formula & system & theory & remark & Bader charge of Hf (ground state) [e] & Bader charge of Hf (with the core hole, counting its charge) [e] \\
\hline
hydroxylated monoclinic HfO$_{2}$($\bar{1}$11) surface (2.3 terminal OH/nm², 2.3 bridging OH/nm²) & surface Hf atom (bonded to 6 O, and to 2 F of the adsorbate; 2.0 Å below the adsorbate-free surface's top heavy atom) beside the adsorbed product of the step O-MoF5* + H2O → O-MoF4(OH)* + HF (earlier: MoF6 binds at O-H and loses F as HF), θ = 0.76 nm⁻² & r²SCAN on r²SCAN+rVV10 geometries & the product may have lower forms & 2.68 & 2.84 \\